Computed values

* Al₃PtTi₂ (Cmmm): PBEsol+DMFT maximum long-time d-shell magnetic moment in the paramagnetic phase 0.278 μB, max. d-shell μ_inst 1.647 μB, QP mass enhancement 1.248
* NbNaTe₂ (P-6m2): PBEsol+DMFT maximum long-time d-shell magnetic moment in the paramagnetic phase 0.000 μB, max. d-shell μ_inst 1.772 μB
* TiRu (Cmmm): PBEsol+DMFT maximum long-time d-shell magnetic moment in the paramagnetic phase 0.064 μB, max. d-shell μ_inst 1.596 μB, QP mass enhancement 1.156
* NbTiO₄ (I-4m2), +2% strain along [001], no Poisson relaxation: PBEsol+DMFT maximum long-time d-shell magnetic moment in the paramagnetic phase 0.792 μB, max. d-shell μ_inst 1.359 μB, QP mass enhancement 3.650
* L21 GaFe₂Mn (Fm-3m): PBEsol+DMFT (remark: not the ground state) maximum long-time d-shell magnetic moment in the paramagnetic phase 2.904 μB, max. d-shell μ_inst 3.218 μB
* niobium gallium carbide MAX phase (P6₃/mmc): PBEsol+DMFT maximum long-time d-shell magnetic moment in the paramagnetic phase 0.072 μB, max. d-shell μ_inst 1.695 μB, QP mass enhancement 1.079
* CrK₂H₅ (P4/mmm): PBEsol+DMFT (remark: not the ground state) maximum long-time d-shell magnetic moment in the paramagnetic phase 3.338 μB, max. d-shell μ_inst 3.508 μB
* wolframite-type NiMoO4 (P2/c): PBEsol+DMFT (remark: not the ground state) maximum long-time d-shell magnetic moment in the paramagnetic phase 1.838 μB, max. d-shell μ_inst 1.888 μB
* Cu3Au-type Pt₃Cr: PBEsol+DMFT maximum long-time d-shell magnetic moment in the paramagnetic phase 3.530 μB, max. d-shell μ_inst 3.771 μB
* ZnMoN2 (P63/mmc), +1.5% biaxial strain in the (10-10) plane, other dimensions held: PBEsol+DMFT maximum long-time d-shell magnetic moment in the paramagnetic phase 0.000 μB, max. d-shell μ_inst 1.658 μB
* NiGe3Se2Te2 (Cm): PBEsol+DMFT maximum long-time d-shell magnetic moment in the paramagnetic phase 0.386 μB, max. d-shell μ_inst 1.026 μB, QP mass enhancement 1.556
* InV₃ (Pm-3n), lattice fixed to that of Ta₃In: PBEsol+DMFT maximum long-time d-shell magnetic moment in the paramagnetic phase 1.379 μB, max. d-shell μ_inst 2.410 μB, QP mass enhancement 2.574
* NiSc (Cmcm): PBEsol+DMFT maximum long-time d-shell magnetic moment in the paramagnetic phase 0.038 μB, max. d-shell μ_inst 0.986 μB, QP mass enhancement 1.083
* SnNi₆Sb (P-6m2): PBEsol+DMFT maximum long-time d-shell magnetic moment in the paramagnetic phase 0.088 μB, max. d-shell μ_inst 0.981 μB, QP mass enhancement 1.501
* Ni₂Fe₃Ta (Fmm2): PBEsol+DMFT maximum long-time d-shell magnetic moment in the paramagnetic phase 2.237 μB, max. d-shell μ_inst 2.592 μB
* SnNi₅ (Cmmm): PBEsol+DMFT maximum long-time d-shell magnetic moment in the paramagnetic phase 0.200 μB, max. d-shell μ_inst 1.015 μB, QP mass enhancement 1.844
* NbHfN₂ (Pmm2): PBEsol+DMFT maximum long-time d-shell magnetic moment in the paramagnetic phase 0.127 μB, max. d-shell μ_inst 1.579 μB, QP mass enhancement 1.078
* CoMo (Pm-3m): PBEsol+DMFT (remark: not the ground state) maximum long-time d-shell magnetic moment in the paramagnetic phase 1.021 μB, max. d-shell μ_inst 1.830 μB, QP mass enhancement 2.407
* LuZrTi4Co6 (I4/mmm): PBEsol+DMFT maximum long-time d-shell magnetic moment in the paramagnetic phase 0.476 μB, max. d-shell μ_inst 1.618 μB, QP mass enhancement 1.662
* ordered NiTe₀.₂₅S₀.₇₅ (Pm), uniaxial strain ε = -0.75% along [100]: PBEsol+DMFT maximum long-time d-shell magnetic moment in the paramagnetic phase 0.115 μB, max. d-shell μ_inst 1.087 μB, QP mass enhancement 1.329
* Co₃Sr₂Ge (R-3m): PBEsol+DMFT maximum long-time d-shell magnetic moment in the paramagnetic phase 0.508 μB, max. d-shell μ_inst 1.431 μB, QP mass enhancement 1.985
* TiHf₂GeC₄ (P3m1): PBEsol+DMFT maximum long-time d-shell magnetic moment in the paramagnetic phase 0.056 μB, max. d-shell μ_inst 1.462 μB
* Cu₂AuPd (R3m): PBEsol+DMFT maximum long-time d-shell magnetic moment in the paramagnetic phase 0.027 μB, max. d-shell μ_inst 0.611 μB, QP mass enhancement 1.017
* VHfTa₂N₄ (P4mm): PBEsol+DMFT maximum long-time d-shell magnetic moment in the paramagnetic phase 1.021 μB, max. d-shell μ_inst 1.964 μB, QP mass enhancement 1.881